Computed values

a Si vacancy near the interface of a HfO₂/SiO₂ stack on Si(110) (2.7 Å into the Si from interface 4, the lower (110) face of Si against SiO2, at a site bonded to 4 Si) was studied in TASK (remark: one site in one model; a nearby site is lower; a lower state of another sort isn't counted; the same calculation in HSE06 missed its lab check), where its energy of the 0/-1 charge transition level above the valence-band maximum of silicon equals 0.50 eV. interstitial O near the interface of SiO2 on Si(110) (5.7 Å into the amorphous SiO2 from interface 2, bonded to 1 H + 1 O at charge 0, bonded to 1 H + 1 Si at charge -2) was studied in r2SCAN meta-GGA (remark: one site in one model; the defect moves or rebonds away from this site; not converged with the cell's size; the same calculation in HSE06 missed its lab check), where its energy of the 0/-2 charge transition level above the valence-band maximum of silicon equals 0.25 eV.